formula; theory; result
hexagonal MoS₂(0001) with a K₂SO₄(100) overlayer; r²SCAN+rVV10 with HSE06 band edges; "valence-band edge of K₂SO₄ above that of MoS₂ -0.444 eV; conduction-band edge of K₂SO₄ above that of MoS₂ 5.69 eV"
rhombohedral Ga₂O₃(011̄2) with an InBO₃(101̄1) overlayer; r²SCAN+rVV10 with HSE06 band edges; "valence-band edge of InBO₃ above that of Ga₂O₃ 0.0101 eV; conduction-band edge of InBO₃ above that of Ga₂O₃ 0.135 eV"